1. CeCr(BO3)2 in R-3, #148: r2SCAN+U enthalpy of formation -3.0 eV/atom
2. BaCe2Si2S8 in Cc, #9: r2SCAN+rVV10 avg. Bader vol. (Ba) 26.9 Å³, avg. Bader vol. (Ce) 20.5 Å³, avg. Bader vol. (Si) 5.5 Å³, avg. Bader vol. (S) 30.6 Å³
3. Y2CuGa in P21/m: r2SCAN meta-GGA unscreened plasma frequency 2.23 eV, √⟨v_F²⟩ 2.78 ×10⁵ m/s, ρ0 × λ 30.4 ×10⁻¹⁶ Ω m², plasma frequency along the direction where it is lowest 1.81 eV, largest intraband plasma frequency 2.45 eV, ρλ product along the best axis 25.6 ×10⁻¹⁶ Ω m²
4. LaY2ScAs4 in P2/m: r2SCAN+rVV10 abs. cross section per particle volume (small sphere in water, 400–700 nm) 12 μm²/μm³, abs. cross section per particle volume (small sphere in water, 700–1350 nm) 4.3 μm²/μm³